Within harmonic transition-state theory on r2SCAN+rVV10//rev-vdW-DF2, the reaction CCHO* → CCO* + H* on Mo(111) (remark: the same calculation in rev-vdW-DF2 missed its lab check on barriers) is found to have a log10 of the forward rate constant in s⁻¹ (200 °C) of 8.5, a log10 of the forward rate constant in s⁻¹ (300 °C) of 9.4, a log10 of the forward rate constant in s⁻¹ (400 °C) of 9.9 and a log10 of the backward rate constant in s⁻¹ (300 °C, per site at unit coverages) of 4.9. the reaction Ir(acac)(CO)2* + O* → Ir(CO)2* + CH3C(O)2CHC(CH3)O* on Ir(211) (acac: acetylacetonate) was studied in harmonic transition-state theory on optB88-vdW//rev-vdW-DF2 (remark: the same calculation in rev-vdW-DF2 missed its lab check on barriers; the saddle is only one stage's, and another may be higher; DFT didn't follow the whole path; the saddle is mainly another motion than the bond's breaking), where its log10 of the forward rate constant in s⁻¹ (200 °C, per site at unit coverages) equals -13.9, its log10 of the forward rate constant in s⁻¹ (300 °C, per site at unit coverages) equals -9.6, its log10 of the forward rate constant in s⁻¹ (400 °C, per site at unit coverages) equals -6.5 and its log10 of the backward rate constant in s⁻¹ (300 °C, per site at unit coverages) equals -3.0.